Computed values

InAlSbAs [P3m1], Te at the As position (Te_{As}), dopant: Te, 11.1%; AM05; calculated gap between filled and empty levels 0.000 eV
CdZnSeTe [P3m1], vanadium at the Zn position (next to 1 Se and 3 Te), 1 of 8 replaced; GGA-PBE (remark: doubtful: the moment doesn't fit the electron count, so bands are partly filled on this k-mesh); net spin moment of the cell 2.889 μB; largest spin moment on one atom 2.303 μB
K3AgH2N2 [R3m]; GGA-PBE (remark: doubtful: the cell and its end members may not have kept one structure); energy of mixing from K2HN and Ag2HN in the R3m structure -7.196 meV/atom
TiWSi4 [Amm2], (010) surface, 5.0 Å thick film; GGA-PBEsol; mean distance to the nearest neighbour 2.532 Å; distance between the film's outermost nuclei 3.775 Å; shortest distance between two atoms 2.472 Å
BiInSe3 [R3m], two-dimensional (2D) nanosheet, thickness of 2 layers; PBE+D3(BJ); cleavage energy 0.40 J/m2
rock-salt ZnO [Fm-3m], (001) surface, 10.7 Å film; rigid-ion Morse (force field); surface energy 1.01 J/m2
GeCr2SiTe6 [R3], two-dimensional (2D) nanosheet, 1 layer thick; LDA; largest spin moment on one atom 2.734 μB
Y2AlSi2 [Immm], Ga at the Si position (Ga_{Si}), dopant: Ga, 16.7%; r²SCAN; density of states within about 0.4 eV of the Fermi level 0.466 states/eV per atom
In2GaAl2P5 [R3m], (11-20) surface, 4.0 Å film; r²SCAN; ionization energy 5.96 eV
TiGe2O6 [C2], (001) surface, 17.6 Å thick film; HSE; electron affinity 3.67 eV
lithium hexafluorohafnate [P-31m], (11-20) surface, 10.1 Å thick film; WC; ionization energy 7.41 eV
Si3CGe2 [P3m1], neutral vacant Ge site (Va_{Ge}) (site 1 of 4), supercell of 36 atoms; r²SCAN; calculated gap between filled and empty levels 0.000 eV